Simulation summary

Task: estimate the PBEsol result for a neutral Sr-site vacancy (V_{Sr}) (site 3 of 3) in BaSr7Ti8O24 [No. 221] (40 atoms per supercell, pure elements as reference).
Answer: formation energy 8.77 eV

Task: estimate the PBEsol result for a two-dimensional crystal of WReSe4.
Answer: work function φ 4.26 eV